{"compound": "Fm-3m RbBr(110) on Pnma LaYO3(001), fit 2", "method": "r2SCAN+rVV10", "interfacial work of separation [J m-2]": 0.488, "shortest nearest-neighbor distance across the interface [Å]": 2.88, "interface dipole Δ [eV]": -0.913}
{"compound": "CuZn(110) on Mo2C(111) (ζ-Fe2N structure)", "method": "r2SCAN+rVV10", "interfacial work of separation [J m-2]": 2.86, "W_adh (upper limit 2 × metal surface energy) [J m-2]": 2.86, "angle of contact [degrees]": 39.5, "interface spacing [Å]": 1.50}
{"compound": "Au(111) coating on CaF2(110)", "method": "r2SCAN+rVV10", "interface spacing [Å]": 2.86}
{"compound": "film of Ag(111) on ZrCoBi(110), coincidence cell 3", "method": "r2SCAN+rVV10", "remark": "this method failed a lab check: work of separation", "interfacial work of separation [J m-2]": 2.06}
{"compound": "I41/amd Sn(110) on I4/mcm KInTe2(110), fit 2", "method": "r2SCAN+rVV10 with HSE06 band edges", "remark": "this method failed a lab check: a barrier's change between two metals on one substrate", "electron barrier height [eV]": 1.01, "hole barrier height [eV]": 0.598}
{"compound": "I4/mmm Pt2Si(100) on I-4 Cu2ZnSnSe4(100)", "method": "r2SCAN+rVV10", "remark": "this method failed a lab check: work of separation", "interfacial work of separation [J m-2]": 1.39}
{"compound": "F-43m ErNiSb(110) on P4/nmm BiOF(001)", "method": "r2SCAN+rVV10 with HSE06 band edges", "remark": "4f levels left out", "valence band offset (ErNiSb relative to BiOF) [eV]": 3.04, "conduction band offset (ErNiSb relative to BiOF) [eV]": -0.765}
{"compound": "film of TiO2(112) [I41/amd] on SrTiN2(001)", "method": "r2SCAN+rVV10", "interfacial work of separation [J m-2]": 0.935, "shortest nearest-neighbor distance across the interface [Å]": 2.48, "interface dipole Δ [eV]": 2.42}
{"compound": "BaNiF6(10-10) deposited on hexagonal CdSe(11-20)", "method": "r2SCAN+rVV10 with HSE06 band edges", "valence band offset (BaNiF6 relative to CdSe) [eV]": -3.06, "conduction band offset (BaNiF6 relative to CdSe) [eV]": -0.534}
{"compound": "Zn/GaAs(110)", "method": "DFT-r2SCAN", "specific interface energy γi [J m-2]": 0.692}
{"compound": "film of Pt(110) on Cu3Ge(001)", "method": "r2SCAN+rVV10", "interfacial work of separation [J m-2]": 3.87, "shortest nearest-neighbor distance across the interface [Å]": 2.34, "ΔΦ (Pt relative to Cu3Ge) [eV]": 0.752}
{"compound": "NaI(110) deposited on AlP(110)", "method": "r2SCAN+rVV10 with HSE06 band edges", "valence band offset (NaI relative to AlP) [eV]": -0.718, "conduction band offset (NaI relative to AlP) [eV]": 1.49}
{"compound": "SrCa2O3 (strontium calcium oxide)", "space_group": "Immm", "method": "derived from HSE06 and from an estimate of the branch point (r2SCAN)", "EBP − E_CBM (shifted) [eV]": -1.863}
{"compound": "Ni2Si/InGaP2(110)", "method": "r2SCAN with HSE06 band edges", "remark": "this method failed a lab check: a barrier's change between two contacts on one III–V crystal; this method failed a lab check: a barrier's change between two nitrides or other such compounds on Si or Ge", "electron barrier height [eV]": 0.946, "hole barrier height [eV]": 0.787}
{"compound": "Y3CrC3 (yttrium chromium carbide)", "space_group": "Cmcm", "method": "DFT-PBEsol", "average volume per atom [A^3/atom]": 16}
{"compound": "Pm-3m LaMg(100) on Fm-3m Na2O(111)", "method": "r2SCAN+rVV10", "remark": "this method failed a lab check: work of separation", "interfacial work of separation [J m-2]": 0.920}